Computed values

We ran DFT (r2SCAN) on the (001) surface of PrCoGe [P4/nmm] (no spin) and found that its work function Φ is 2.36 eV.
We ran DFT (r2SCAN) on the (010) surface plane of orthorhombic bismuth antimonate [No. 52] and found that its E$_{surf}$ is 0.78 J m⁻².